Si-I, B–Fe complex (B<sub>Si</sub>–Fe<sub>i</sub>), net spin 4 μB at charge +1 and 3 μB at charge 0 by hybrid DFT (HSE06) (remark: such values missed their lab check) → emission width at 0 K (electron capture at charge +1) 0.12 eV
4H-SiC, N–vacancy complex (NC–VC), on the hexagonal site of C and the quasi-cubic site of C, net spin 1 μB at charge +2 and 0 μB at charge +1 by DD-r²SCAN (remark: a lower electronic state was found; the pair isn't bound at some charges; such values missed their lab check) → emission width at 0 K (hole capture at charge +1) 0.41 eV
cubic diamond (C), substitutional Se impurity (SeC), net spin 0 μB at charge +2 and 1 μB at charge +1 by hybrid DFT (HSE06) (remark: such values missed their lab check) → emission width at 0 K (hole capture at charge +1) 0.40 eV
α-Al<sub>2</sub>O<sub>3</sub>, Ag substituting for Al (AgAl), net spin 1 μB at charge +1 and 2 μB at charge 0 by HISS (remark: such values missed their lab check) → emission width at 0 K (electron capture at charge +1) 0.76 eV
cubic BN, antisite N on the B sublattice (NB), net spin 1 μB at charge -1 and 0 μB at charge -2, in a metastable form at charge -1 by hybrid DFT (HSE06) (remark: such values missed their lab check) → emission width at 0 K (hole capture at charge -2) 0.57 eV
ordered Hf<sub>0.5</sub>Zr<sub>0.5</sub>O<sub>2</sub> (Pc), interstitial N atom (N<sub>i</sub>), net spin 1 μB at charge -2 and 0 μB at charge -3 by hybrid DFT (HSE06) (remark: one charge is never the lowest (negative U); the same atoms are lower as another defect; such values missed their lab check) → emission width at 0 K (electron capture at charge -2) 0.60 eV
beta-Si3N4 (P63/m), B on Si's site next to C on N's site, on the N site with 3 Si neighbours at a mean 1.74 Å, net spin 1 μB at charge -1 and 0 μB at charge -2, in a metastable form at charge -1 by DD-r²SCAN (remark: the pair isn't bound at some charges; such values missed their lab check) → emission width at 0 K (electron capture at charge -1) 0.63 eV, emission width at 0 K (hole capture at charge -2) 0.65 eV
MgO (Fm-3m), Ag on Mg's site, net spin 1 μB at charge 0 and 0 μB at charge -1 by hybrid DFT (HSE06) (remark: such values missed their lab check) → emission width at 0 K (electron capture at charge 0) 0.73 eV, emission width at 0 K (hole capture at charge -1) 0.66 eV
α-quartz SiO2 (P3221), Al on Si's site next to Sn on Si's site, net spin 1 μB at charge 0 and 0 μB at charge -1 by DD-r²SCAN (remark: the pair isn't bound at some charges; such values missed their lab check) → emission width at 0 K (electron capture at charge 0) 0.68 eV, emission width at 0 K (hole capture at charge -1) 0.63 eV
monoclinic HfO2 (P21/c), C on O's site next to Sn on Hf's site, on the O site with 3 Hf neighbours at a mean 2.08 Å, net spin 2 μB at charge 0 and 1 μB at charge -1, in a metastable form at charge -1 by HISS (remark: one charge is never the lowest (negative U); the spin is unsure; such values missed their lab check) → emission width at 0 K (electron capture at charge 0) 0.54 eV
wurtzite GaN (P63mc), vacancy of Ga next to interstitial F, net spin 1 μB at charge -1 and 0 μB at charge -2 by DFT (r2SCAN) (remark: the spin is unsure; such values missed their lab check) → emission width at 0 K (hole capture at charge -2) 0.29 eV
monoclinic ZrO<sub>2</sub>, Se substituting for O (SeO), on the O site with 3 Zr neighbours at a mean 2.09 Å, net spin 0 μB at charge 0 and 1 μB at charge -1 by DD-r²SCAN (remark: the host also self-traps holes; such values missed their lab check) → emission width at 0 K (hole capture at charge -1) 0.53 eV
zinc blende GaAs (F-43m), interstitial N atom (N<sub>i</sub>), net spin 0 μB at charge +1 and 1 μB at charge 0, in a metastable form at charge +1 by hybrid DFT (HSE06) (remark: such values missed their lab check) → emission width at 0 K (electron capture at charge +1) 0.12 eV